PBE0-D3(BJ) on r²SCAN+rVV10 geometries predicts that one Xe atom in a-Si4O5N2 (remark: not checked against measurements; a learned potential made the glass) has a dissolution energy at the most favourable site (referenced to the free gas, negative for binding, 5-cell median) of 0.24 eV.